{"formula": "clean W(110)", "case": "reaction [C5H14NSi]* + Si2Cl6 → Cl* + [C5H14NSi]Si(SiCl3)Cl2* at a full inhibitor layer of (dimethylamino)trimethylsilane (bound by SiMe3(NMe2) → SiC5H14N* + ½ H2; 2.0 per nm²), 1.48 nm² periodic slab model", "xc": "r2SCAN+rVV10", "remark": "an unconfirmed saddle", "partial charge of the reacting W atom at the transition state from Bader analysis [e]": -0.07, "partial charge of the reacting N atom at the transition state from Bader analysis [e]": -1.63, "partial charge of the reacting Si atom at the transition state from Bader analysis [e]": 2.06, "partial charge of the reacting Cl atom at the transition state from Bader analysis [e]": -0.70}
{"formula": "clean monoclinic WO3(001)", "case": "reaction MoO2Cl2 → MoO2Cl* + Cl* (dissociative adsorption), 1.08 nm² simulation cell", "xc": "r2SCAN+rVV10", "QTAIM (Bader) charge of the reacting W atom at the transition state [e]": 3.13, "QTAIM (Bader) charge of the reacting O atom at the transition state [e]": -1.05, "QTAIM (Bader) charge of the reacting Mo atom at the transition state [e]": 2.60, "QTAIM (Bader) charge of the reacting Cl atom at the transition state [e]": -0.60}